{"formula": "tetragonal Mn2CoZn", "sg": "No. 99", "case": "under biaxial strain of +0.75% in the (100) plane", "xc": "LDA", "net magnetic moment μ [μ_B/atom]": 1.9}
{"formula": "monoclinic LiScSSe", "sg": "No. 9", "xc": "HSE06", "mean nearest-neighbour (NN) distance of scandium for a coordination number of 4 [angstrom]": 2.506}
{"formula": "BaCdF4", "sg": "Cmc21", "case": "on the lattice of BaMgF4", "xc": "DD-PBE0+SOC", "calculated E_gap [eV]": 8.8}
{"formula": "tetragonal Ta5MoPt2", "sg": "No. 115", "xc": "EAM (force field)", "polycrystalline transverse sound velocity [km/s]": 1.943, "elastic Debye temperature θ_D [K]": 250.0}
{"formula": "PtPdSi4", "sg": "P4/mmm", "xc": "PET-OMAD-S (machine-learned potential)", "mean atomic volume [Å^3/atom]": 16}
{"formula": "monoclinic Na2ScBiS4", "sg": "No. 10", "xc": "MACE-MPA-0 (machine-learned potential)", "K_0 [GPa]": 44}
{"formula": "orthorhombic ordered Ta0.5Nb1.5Au", "sg": "No. 38", "xc": "r²SCAN+D3(BJ)-ATM+SOC", "mean atomic volume [Å^3/atom]": 17}
{"formula": "rhombohedral In3AlP3As", "sg": "No. 160", "case": "at the lattice parameters of In3AlP3Sb", "xc": "HISS", "calculated min. direct gap [eV]": 1.657}